Simulation summary

Within r2SCAN+rVV10, (Li, In)-codoped w-ZnO with Li on 25% and In on 25% of cation sites (zero stress, single Zn₂₄Li₁₂In₁₂O₄₈ SQS, homogeneous polarization switching via the nonpolar h-BN-like phase) (remark: not checked against measurements) is found to have a ferroelectric switching barrier of 38.6 meV per formula unit, a ΔE between final and initial polarization states, E_final − E_initial, with dopants kept on their original sites of 2.4 meV per formula unit and a ferroelectric polarization P_s along c, half of the total reversal 2P_s of 68.6 μC/cm².
(Mg, Mo)-codoped w-GaN with Mg on 25% and Mo on 8.33% of cation sites (zero stress, one Ga₃₂Mg₁₂Mo₄N₄₈ SQS supercell, best unconstrained minimum-energy path found for switching 48 f.u.) was studied in HSE06 on r2SCAN+rVV10 geometries (remark: not checked against measurements), where its ferroelectric switching barrier equals 80.3 meV per formula unit.
Within DFT-PBEsol, Pca2₁ Hf₀.₅Zr₀.₅O₂ with 3.12% Zn on cation sites, compensated by vacancies on 1.56% of O sites ((111) epitaxial film, biaxial strain of -2%, alloy modelled by one Zr₁₆Hf₁₅ZnO₆₃ SQS, spatially uniform switching where the spacer layers turn polar and the polar layers turn into spacers) (remark: not checked against measurements) is found to have a ferroelectric switching barrier of 44.7 meV per formula unit, a ΔE between final and initial polarization states, E_final − E_initial, with dopants kept on their original sites of 26.1 meV per formula unit and a ferroelectric polarization P_s along c, half of the total reversal 2P_s of 54.0 μC/cm².
Within r2SCAN+rVV10, wurtzite GaN with Zn on 8.33% of the cation sites and Hf on 8.33% of the cation sites ((0001) film at 0% biaxial strain, one quasi-random Ga40Zn4Hf4N48 cell, uniform polarization reversal through the layered hexagonal structure) (remark: not checked against measurements) is found to have a ferroelectric switching barrier of 451.3 meV per formula unit, a ΔE between final and initial polarization states, E_final − E_initial, with dopants kept on their original sites of 1.1 meV per formula unit and a ferroelectric polarization P_s along c, half of the total reversal 2P_s of 127.6 μC/cm².
wurtzite AlN with 33.3% Y on the cation sublattice (Al₃₂Y₁₆N₄₈ SQS (one configuration), (0001) film strained biaxially by +1%, homogeneous +P to -P or reverse switching through the layered hexagonal structure) was studied in DFT (LDA) (remark: not checked against measurements), where its ferroelectric switching barrier equals 250.6 meV per formula unit and its ΔE between final and initial polarization states, E_final − E_initial, with dopants kept on their original sites equals 0.9 meV per formula unit.
Pca2₁ HfO₂ with 6.25% Gd on cation sites, compensated by vacancies on 1.56% of O sites (ε = +2% (biaxial), (001) film, Hf₃₀Gd₂O₆₃ SQS supercell, uniform P reversal along the tetragonal-mediated path) was studied in HSE06 on r2SCAN+rVV10 geometries (remark: not checked against measurements; the tetragonal structure is distorted), where its ferroelectric switching barrier equals 48.6 meV per formula unit.
Within HSE06 on r2SCAN+rVV10 geometries, Pca2₁ Hf₀.₂₅Zr₀.₇₅O₂ with 6.25% Gd on cation sites, compensated by vacancies on 1.56% of O sites (zero stress, one Zr₂₃Hf₇Gd₂O₆₃ SQS supercell, best unconstrained minimum-energy path found for switching 32 f.u.) (remark: not checked against measurements) is found to have a ferroelectric switching barrier of 31.5 meV per formula unit.
Within HSE06 on r2SCAN+rVV10 geometries, polar orthorhombic (Pca21) HfO2 with Cr on 12.5% of the cation sites and compensating vacancies on 3.12% of the O sites (stress-free, one quasi-random Hf28Cr4O62 cell, uniform polarization reversal with the polar and spacer layers swapping roles) (remark: not checked against measurements; may be too low, as this method's own top may lie elsewhere; another path to the same state is lower) is found to have a ferroelectric switching barrier of 70.1 meV per formula unit.
Within r2SCAN+rVV10, polar orthorhombic ZrO₂ (space group Pca2_1) with 3.12% of the cations replaced by Sc and 3.12% by V (zero pressure, single Zr₃₀ScVO₆₄ SQS realization, uniform (no nucleation or domain walls) switching through the tetragonal phase) (remark: not checked against measurements; probably an upper bound) is found to have a ferroelectric switching barrier of 25.9 meV per formula unit.
(Ca, Hf)-codoped w-GaN with Ca on 8.33% and Hf on 8.33% of cation sites (Ga₄₀Ca₄Hf₄N₄₈ SQS (one configuration), (0001) film strained biaxially by 0%, homogeneous +P to -P or reverse switching through the layered hexagonal structure) was studied in r2SCAN+rVV10 (remark: not checked against measurements), where its ferroelectric switching barrier equals 440.2 meV per formula unit, its ΔE between final and initial polarization states, E_final − E_initial, with dopants kept on their original sites equals 13.6 meV per formula unit and its ferroelectric polarization P_s along c, half of the total reversal 2P_s equals 123.6 μC/cm².
Within r2SCAN+rVV10, Pca2₁ HfO₂ with 6.25% Er on cation sites, compensated by vacancies on 1.56% of O sites ((111) film under +2% biaxial strain, one quasirandom Hf₃₀Er₂O₆₃ supercell, lowest of the unconstrained polarization-reversal paths found, 32 f.u. reversed) (remark: not checked against measurements; the saddle is unconfirmed) is found to have a ferroelectric switching barrier of 28.6 meV per formula unit.
polar orthorhombic ZrO₂ (space group Pca2_1) with 6.25% of the cations replaced by Mg and 6.25% by Mo (zero stress, one Zr₂₈Mg₂Mo₂O₆₄ SQS supercell, best unconstrained minimum-energy path found for switching 32 f.u.) was studied in HSE06 on r2SCAN+rVV10 geometries (remark: not checked against measurements; the saddle is unconfirmed), where its ferroelectric switching barrier equals 4.7 meV per formula unit.
Within DFT-PBEsol, Ce-doped polar orthorhombic Hf₀.₅Zr₀.₅O₂ (Pca2₁) with Ce on 6.25% of cation sites ((001) epitaxial film, biaxial strain of +3%, alloy modelled by one Hf₁₅Zr₁₅Ce₂O₆₄ SQS, spatially uniform switching where the spacer layers turn polar and the polar layers turn into spacers) (remark: not checked against measurements) is found to have a ferroelectric switching barrier of 5.4 meV per formula unit, a ΔE between final and initial polarization states, E_final − E_initial, with dopants kept on their original sites of -0.2 meV per formula unit and a ferroelectric polarization P_s along c, half of the total reversal 2P_s of 39.2 μC/cm².
Within DFT (LDA), (Mg, Hf)-codoped w-AlN with Mg on 16.7% and Hf on 16.7% of cation sites (Al₃₂Mg₈Hf₈N₄₈ SQS (one configuration), (0001) film strained biaxially by -1%, homogeneous +P to -P or reverse switching through the layered hexagonal structure) (remark: not checked against measurements) is found to have a ferroelectric switching barrier of 291.7 meV per formula unit, a ΔE between final and initial polarization states, E_final − E_initial, with dopants kept on their original sites of -6.4 meV per formula unit and a ferroelectric polarization P_s along c, half of the total reversal 2P_s of 123.1 μC/cm².
Pca2₁ Hf₀.₅Zr₀.₅O₂ with 6.25% Gd on cation sites, compensated by vacancies on 1.56% of O sites ((001) epitaxial film, biaxial strain of +2%, alloy modelled by one Hf₁₅Zr₁₅Gd₂O₆₃ SQS, spatially uniform switching where the spacer layers turn polar and the polar layers turn into spacers) was studied in r2SCAN+rVV10 (remark: not checked against measurements; the path passes a structure below both polar states; probably an upper bound), where its ferroelectric switching barrier equals 19.7 meV per formula unit.
polar orthorhombic Hf₀.₅Zr₀.₅O₂ (space group Pca2_1) with 6.25% of the cations replaced by Ca and 12.5% by Ta (zero pressure, single Hf₁₃Zr₁₃Ta₄Ca₂O₆₄ SQS realization, uniform (no nucleation or domain walls) switching via Pbcm with through-plane O displacement past the cations) was studied in DFT (LDA) (remark: not checked against measurements), where its ferroelectric switching barrier equals 140.1 meV per formula unit, its ΔE between final and initial polarization states, E_final − E_initial, with dopants kept on their original sites equals 3.0 meV per formula unit and its ferroelectric polarization P_s along c, half of the total reversal 2P_s equals 67.4 μC/cm².
Within DFT (LDA), wurtzite GaN with 16.7% Cr on the cation sublattice (zero stress, one Ga₄₀Cr₈N₄₈ SQS supercell, best unconstrained minimum-energy path found for switching 48 f.u.) (remark: not checked against measurements) is found to have a ferroelectric switching barrier of 117.0 meV per formula unit.
Within DFT (LDA), (Be, Si)-codoped w-GaN with Be on 12.5% and Si on 12.5% of cation sites (zero stress, single Ga₃₆Be₆Si₆N₄₈ SQS, homogeneous polarization switching via the nonpolar h-BN-like phase) (remark: not checked against measurements) is found to have a ferroelectric switching barrier of 457.1 meV per formula unit, a ΔE between final and initial polarization states, E_final − E_initial, with dopants kept on their original sites of 2.0 meV per formula unit and a ferroelectric polarization P_s along c, half of the total reversal 2P_s of 142.5 μC/cm².
polar orthorhombic Hf₀.₅Zr₀.₅O₂ (space group Pca2_1) with 3.12% of the cations replaced by Mg and 6.25% by Ta (zero pressure, single Zr₁₅Hf₁₄Ta₂MgO₆₄ SQS realization, uniform (no nucleation or domain walls) switching through the tetragonal phase) was studied in HSE06 on r2SCAN+rVV10 geometries (remark: not checked against measurements), where its ferroelectric switching barrier equals 53.6 meV per formula unit.
HfO₂ (polar orthorhombic, Pca2_1) with Sr on 3.12% of cation sites and O-site vacancies of which 1.56% of O sites are compensating and 1.56% uncompensated (at zero stress, one Hf₃₁SrO₆₂ SQS realization, spatially uniform switching, roles of polar and spacer layers exchanged) was studied in DFT (r2SCAN) (remark: not checked against measurements; another path to the same state is lower), where its ferroelectric switching barrier equals 78.5 meV per formula unit.
Pca2₁ HfO₂ with 6.25% In on cation sites, compensated by vacancies on 1.56% of O sites (biaxially strained (+2%) (111) film, single Hf₃₀In₂O₆₃ SQS, coherent polarization reversal, O-crossing path through Pbcm (cation planes traversed)) was studied in DFT (LDA) (remark: not checked against measurements), where its ferroelectric switching barrier equals 197.8 meV per formula unit, its ΔE between final and initial polarization states, E_final − E_initial, with dopants kept on their original sites equals 13.9 meV per formula unit and its ferroelectric polarization P_s along c, half of the total reversal 2P_s equals 70.4 μC/cm².
polar orthorhombic (Pca21) Hf0.5Zr0.5O2 with La on 3.12% of the cation sites, Gd on 3.12% of the cation sites and compensating vacancies on 1.56% of the O sites (stress-free, one quasi-random Hf15Zr15LaGdO63 cell, uniform polarization reversal with oxygen crossing the cation planes, through Pbcm) was studied in DFT (r2SCAN) (remark: not checked against measurements), where its ferroelectric switching barrier equals 149.7 meV per formula unit, its ΔE between final and initial polarization states, E_final − E_initial, with dopants kept on their original sites equals -3.5 meV per formula unit and its ferroelectric polarization P_s along c, half of the total reversal 2P_s equals 67.0 μC/cm².
polar orthorhombic (Pca21) Hf0.75Zr0.25O2 with Ca on 6.25% of the cation sites and compensating vacancies on 3.12% of the O sites (stress-free, one quasi-random Hf23Zr7Ca2O62 cell, uniform polarization reversal with oxygen crossing the cation planes, through Pbcm) was studied in DFT-PBEsol (remark: not checked against measurements), where its ferroelectric switching barrier equals 147.3 meV per formula unit, its ΔE between final and initial polarization states, E_final − E_initial, with dopants kept on their original sites equals -2.5 meV per formula unit and its ferroelectric polarization P_s along c, half of the total reversal 2P_s equals 64.1 μC/cm².
Within HSE06 on r2SCAN+rVV10 geometries, Hf₀.₅Zr₀.₅O₂ in the polar orthorhombic phase (space group Pca2_1, No. 29) with uncompensated V_O on 1.56% of O sites ((001) epitaxial film, biaxial strain of +2%, alloy modelled by one Hf₁₆Zr₁₆O₆₃ SQS, spatially uniform switching where the spacer layers turn polar and the polar layers turn into spacers) (remark: not checked against measurements; the path passes a structure below both polar states; may be too low, as this method's own top may lie elsewhere) is found to have a ferroelectric switching barrier of 19.0 meV per formula unit.